Simulation summary

r2SCAN run on WNi3Cu2 (P4/mmm, no. 123) finished: ρλ figure of merit for c-axis transport = 9.401 10⁻¹⁶ Ω m²